{"compound": "cubic Ir1 Mg1 Ru1 Ta1", "space_group": "No. 216", "method": "TPSS", "ΔEf [eV atom⁻¹]": -0.5}
{"compound": "KLiZnSe2", "space_group": "I-4m2", "method": "LDA", "remark": "doubtful: it includes the strain energy of another functional's geometry", "ΔEf [eV atom⁻¹]": -1.1}
{"compound": "monoclinic Cu2 Mg1 Se3 Sn1 Te1", "space_group": "No. 8", "method": "GGA-PBEsol", "ΔEf [eV atom⁻¹]": -0.4}
{"compound": "cubic Ta2 Ti1 W1", "space_group": "No. 225", "method": "GGA-PBEsol", "ΔEf [eV atom⁻¹]": 0.0}
{"compound": "orthorhombic Co2 Mo1 Ta1 W2", "space_group": "No. 42", "method": "r²SCAN", "ΔEf [eV atom⁻¹]": 0.0}
{"compound": "rhombohedral Au3 B2", "space_group": "No. 167", "method": "GGA-PBEsol", "ΔEf [eV atom⁻¹]": 0.5}
{"compound": "RuCu", "space_group": "P4/nmm", "method": "TM", "remark": "doubtful: the cell isn't fully relaxed", "ΔEf [eV atom⁻¹]": 0.2}
{"compound": "LaRhAl5", "space_group": "P4/mmm", "method": "GGA-PBEsol", "ΔEf [eV atom⁻¹]": -0.6}
{"compound": "tetragonal In1 La1 Y2", "space_group": "No. 123", "method": "r²SCAN", "ΔEf [eV atom⁻¹]": -0.3}
{"compound": "trigonal Si2 Te3", "space_group": "No. 162", "method": "BEEF-vdW", "ΔEf [eV atom⁻¹]": 0.0, "lab value": "Si2 Te3 (P-31c): formation enthalpy -18.6 kcal/mol, or -0.161 eV/atom (298 K)"}
{"compound": "rhombohedral Br1 F1 K2", "space_group": "No. 166", "method": "r²SCAN", "ΔEf [eV atom⁻¹]": -2.4}
{"compound": "trigonal Ge2 Mg3 O8 Zn1", "space_group": "No. 164", "method": "r²SCAN+rVV10", "ΔEf [eV atom⁻¹]": -2.3}